DFT results

La2RuNi3Si4 in P4mm by DFT (PBE) => largest spin moment on one atom 0.000 μB
AlAsGaP in Pmm2, no. 25, -2.4% strain along [010], no Poisson relaxation by DFT (PBEsol) => hole mass (harmonic mean over directions) 0.218 m_e, energy relative to the unstrained cell 6.103 meV/atom, uniaxial stress, positive in tension -3.741 GPa
Al₂InN₅Sc₂ in Immm, no. 71, P = 6 GPa by DFT-LDA => calculated smallest direct gap 1.473 eV
LaLuNi₂O₆ in Imm2, no. 44, FM ordering by DFT-LDA => density of states within about 0.2 eV of the Fermi level 0.400 states/eV per atom, largest spin moment on one atom 0.000 μB
Cl₃F₃Sc₂ in P6̄m2, no. 187, lattice parameters set to Lu₂F₃Cl₃ values by r²SCAN+rVV10 => calculated band gap 1.96 eV
GaIn₂N₅Sc₂ in R3m, no. 160, -0.5% equibiaxial strain in (0001) by DFT (PBEsol) => volume 11.3 Å³/atom
Ni₃O₆PdRb₂ in C2/m, no. 12 by PBE+U => lattice constant a 10.52 Å, lattice constant b 6.110 Å, lattice constant c 7.335 Å, β of the conventional cell 118.3 °
ordered In₀.₅Al₀.₅N in P3m1, no. 156, +0.75% uniaxial deformation along [11̄00] by HSE06@PBE => calculated smallest direct gap 2.063 eV; vs lab value: In0.5Al0.5N (alloy, wurtzite, P63mc): optical gap 2.56 eV (film, sputtered on sapphire, degenerate n-type 10^20-10^21 cm-3, Burstein-Moss shifted)
O₂Si in Fddd, no. 70 by DFT (PBEsol) => lattice constant a 4.738 Å, lattice constant b 9.483 Å, lattice constant c 14.80 Å, density 2.400 g/cm³, mean distance to the nearest neighbour 1.616 Å; vs lab value: O2Si (amorphous, fused quartz): density 2200 kg/m³ (298 K)
Ba₂I₂S in Ibam, no. 72, -1.5% uniaxial deformation along [010] by HSE06@PBE => calculated smallest direct gap 3.761 eV
O₄Rb₂TlV in P2₁/m, no. 11 by PBE+U => formation energy -2.10 eV/atom
CoCsF₄Li in P4/mmm, no. 123, P = 3 GPa by HSE03 => largest spin moment on one atom 2.576 μB
Ho₃Ni₂PtSi₃ in P6̄2m, no. 189 by DFT (PBE) => formation energy -0.82 eV/atom
As₂MgO₈Si in Amm2, no. 38, -2% uniaxial deformation along [010] by mBJ (remark: doubtful) => hole mass (harmonic mean over directions) 3.917 m_e
KLaO₆Sn₂ in P4/mmm, no. 123, +1% equibiaxial strain in (110) by DFT (PBE) (remark: doubtful) => hole mass (harmonic mean over directions) 2.047 m_e
CaHfO₆PbSr in F4̄3m, no. 216 by SevenNet-l3i5 (machine-learned potential) => formation energy -2.43 eV/atom
HfLi₂O₆Te in R3, no. 146 by revTPSS => calculated smallest direct gap 3.763 eV
Al₂GaInSb₄ in P1, no. 1, Cm ordered phase, 54% dissimilar pairs by HSE06 hybrid DFT (remark: doubtful: it includes the strain energy of another functional's geometry) => energy relative to the Cm order with 46% unlike pairs 1.215 meV/atom
HfN in Fm-3m, on the lattice of TiN by DFT-LDA => density of states at the Fermi level 0.241 states/eV per atom, mean Fermi velocity 13.13 10⁵ m/s
Ba2TiSnO6 in Pmm2 by GW (G₀W₀@PBEsol) => calculated band gap 3.20 eV
BiBr₆Cs₂Tl in Fm3̄m, no. 225, -1.6% equibiaxial strain in (001) by PET-OMAD-S+D3(BJ) (machine-learned potential) => volume 37.8 Å³/atom
FeGe₂ in Fmmm, no. 69 by MACE-MPA-0 (machine-learned potential) => volume 14.6 Å³/atom
NiAs-type AlP in P63/mmc by DFT (PBE) => lowest optical phonon at the zone centre (negative if imaginary) 183.6 cm⁻¹
Ni₃Pd₂PtSi₃ in Pm, no. 6, (001) plane strained biaxially by +2%, remaining dimensions unchanged by MACE-MPA-0 (machine-learned potential) => energy relative to the unstrained cell 10.89 meV/atom, mean in-plane stress, positive in tension 6.258 GPa
PtSe₈Sn₂Zr in C2/m, no. 12, applied [001]–[010] shear of +3% by r2SCAN meta-GGA => mean distance to the nearest neighbour 2.602 Å, shortest distance from Pt to its first shell of neighbours 2.519 Å, longest distance from Pt to its first shell of neighbours 2.559 Å
O₃PbSn in R3c, no. 161 by DFT (PBE) => formation energy -1.39 eV/atom
AlGa₂N₄Y in Pm, no. 6, (001) plane strained biaxially by -2.4%, remaining dimensions unchanged by DFT-LDA => energy relative to the unstrained cell 17.94 meV/atom, mean in-plane stress, positive in tension -10.02 GPa
CdCl₂ in Pnnm, no. 58, lattice parameters set to CaCl₂ values by DFT-LDA => bulk modulus 24 GPa
B₂FeNi in Pmc2₁, no. 26, +1.6% uniaxial deformation along [010] by DFT-LDA (remark: doubtful) => density of states within about 0.2 eV of the Fermi level 0.237 states/eV per atom
ordered Ge₀.₂Si₀.₈C in R3m, no. 160 by DFT (PBE) => density 3.737 g/cm³, mean distance to the nearest neighbour 1.907 Å, lattice constant a 3.131 Å, lattice constant c 38.47 Å, mean distance from the Ge site to its 4 nearest neighbours 1.961 Å
Si2GeSn in Pmm2, +3% shear strain between [100] and [001] by PBE0 => calculated smallest direct gap 1.484 eV
baddeleyite-type O₂Ti in P2₁/c, no. 14, +1.6% equibiaxial strain in (001) by PET-OMat-S (machine-learned potential) (remark: doubtful: it relaxed to a cell whose proportions differ from the given one's by over 8%) => energy relative to the unstrained cell -11.41 meV/atom, mean in-plane stress, positive in tension -4.330 GPa